According to DFT (r2SCAN), rhombohedral Sr2CoGe (R3m) (uniaxial [0001] strain of -1%) has a mean strain normal to the load axis of 0.086 %.

At the hybrid DFT (HSE06) level, tetragonal CuCd2GaS4 (I-42m) (uniaxial [001] strain of -1.5%) shows a mean strain normal to the load axis of 0.606 %.

At the hybrid DFT (HSE06) level, trigonal Te (P3121) (uniaxial [0001] strain of -1.2%) shows a mean strain normal to the load axis of 0.888 %.

According to DFT (r2SCAN), Mg3ZnV2O8 (R-3m) (+2.4% uniaxial strain along [0001]) has a mean strain normal to the load axis of -0.629 %.

According to DFT-PBEsol, MnFe6Co (P4/mmm) (-0.75% uniaxial strain along [001]) has a mean strain normal to the load axis of 0.269 %.

At the r²SCAN+D3(BJ) level, rhombohedral Nb2GeSe2 (R-3m) (uniaxial [1-100] strain of -3.6%) shows a mean strain normal to the load axis of 1.158 %.

At the r²SCAN+rVV10 level, trigonal Hf4SnS4Se6 (P3m1) (uniaxial [1-100] strain of +2%) shows a mean strain normal to the load axis of -0.408 %.

According to r²SCAN+D3(BJ), rhombohedral Bi8Te3 (R-3m) (uniaxial [0001] strain of -3%) has a mean strain normal to the load axis of 0.797 %.

According to hybrid DFT (HSE06), tetragonal B2PAs (I-42d) (uniaxial [001] strain of -0.8%) has a mean strain normal to the load axis of 0.154 %.

According to DFT (r2SCAN), hexagonal Au5Zn (P-62m) (uniaxial [0001] strain of -1%) has a mean strain normal to the load axis of 0.456 %.

According to DFT (r2SCAN), tetragonal Zr2AgNi3In2 (P-4m2) (uniaxial [001] strain of +3%) has a mean strain normal to the load axis of -1.205 %.

At the DFT (r2SCAN) level, tetragonal Sc4BiS3 (I4/mmm) (uniaxial [110] strain of +1%) shows a mean strain normal to the load axis of -0.296 %.

According to hybrid DFT (HSE06), tetragonal AlB4N5 (I-4) (uniaxial [001] strain of -1.5%) has a mean strain normal to the load axis of 0.381 %.

According to DFT-PBEsol, trigonal CoNi3Cu2 (P3m1) (uniaxial [11-20] strain of +2.4%) has a mean strain normal to the load axis of -0.721 %.

At the r²SCAN+rVV10 level, rhombohedral graphite (C) (R-3m) (uniaxial [0001] strain of -2%) shows a mean strain normal to the load axis of -0.008 %.

At the DFT (r2SCAN) level, tetragonal V3Zn2 (I4/mmm) (uniaxial [110] strain of +1.5%) shows a mean strain normal to the load axis of -0.791 %.

At the HSE06+D3 level, kawazulite (Bi2Te2Se) (uniaxial [1-100] strain of +0.75%) shows a mean strain normal to the load axis of -0.262 %.

According to r²SCAN+rVV10, h-BN (P63/mmc) (uniaxial [1-100] strain of +1.5%) has a mean strain normal to the load axis of -0.091 %.

According to DFT (r2SCAN), SrAg2AuGa4 (I4/mmm) (+3.6% uniaxial strain along [001]) has a mean strain normal to the load axis of -1.533 %.

According to DFT (r2SCAN), tetragonal TaRu (uniaxial [001] strain of +0.75%) has a mean strain normal to the load axis of -0.268 %.

According to r²SCAN+rVV10, rhombohedral SrGe2P2 (R-3m) (uniaxial [0001] strain of -1.5%) has a mean strain normal to the load axis of 0.285 %.

According to hybrid DFT (HSE06), trigonal Cd3Mg3S2Se4 (P3m1) (uniaxial [11-20] strain of -3%) has a mean strain normal to the load axis of 1.005 %.

At the hybrid DFT (HSE06) level, Al2Te3 (I41md) (+2.4% uniaxial strain along [110]) shows a mean strain normal to the load axis of -0.906 %.

According to DFT (r2SCAN), ScNi3Ga2 (P63/mmc) (-2% uniaxial strain along [0001]) has a mean strain normal to the load axis of 0.474 %.